First-principles data

| crystal | symmetry | system | theory | result |
|---|---|---|---|---|
| Li8OS3 | I4/mmm | - | TDDFT on the F centre (PBE0, in an embedded cluster) | mean F-band absorption energy E_abs from time-dependent DFT 3.04 eV; position of the lowest-energy component of the F-center band from time-dependent DFT 2.73 eV; energy splitting ΔE of the F center's optical absorption band in TDDFT 0.92 eV |
| AlCsAs₂S₅ | P1 | - | DFT (r2SCAN) | crystallographic density Dx 3.08 g/cm3; energy above the convex hull of competing phases 6 meV atom⁻¹; atomization energy per atom 3.54 eV per atom |
| aluminium antimonate | P2₁2₁2 | (032)-oriented surface | r²SCAN+rVV10 | surface energy γ 1.86 J/m^2 |
| ordered PdSn₀.₅Ge₀.₅ | P2₁/m | - | DFT (r2SCAN) | E_form -0.45 eV per atom |
| WNiN₂ | P6₃/mmc | - | DFT (r2SCAN) | volume per atom 9.5 Å³ per atom |
| Mo₃Cu₂Se₄ | P1̄ | - | DFT (r2SCAN) | computed VBM–CBM gap 0.00 eV |
| Pr2Ti2O7 | Fd-3m | ion: H, by: interstitial, directions: 3 | a learned potential (on structures that it relaxed and DFT didn't) | ML-potential 3D percolation barrier for interstitial H migration 0.63 eV |
| ScIr2Si2 | I4/mmm | (105) surface | DFT (r2SCAN) | surface energy γ 1.85 J/m^2 |
| Pt₃Ni₅Fe₄ | Pmmm | - | DFT (r2SCAN) | net magnetic moment μ 1.49 Bohr magnetons per atom |
| Ta3Au2C2 | P-3m1 | - | DFT (r2SCAN) | E_form -0.48 eV per atom |
| pyrochlore Nb₂Hg₂O₇ | - | - | DFT (r2SCAN) | volume per atom 13.1 Å³ per atom |
| Ni₆GeB₂ | Immm | (211)-oriented surface, no spin | DFT (r2SCAN) | surface energy γ 1.95 J/m^2 |
| Nb₄CsO₁₀ | P2₁/c | - | DFT (r2SCAN) | computed VBM–CBM gap 0.00 eV |
| Sr₃LuB₃O₉ | Cmc2₁ | - | hybrid DFT (HSE06) | computed VBM–CBM gap 5.44 eV |
| dicalcium diarsenate | P2₁ | (101̄)-oriented surface | DFT (r2SCAN) | surface energy γ 0.72 J/m^2 |
| SnHgCuAgS₄ | I4̄ | - | DFT (r2SCAN) | volume per atom 22.9 Å³ per atom |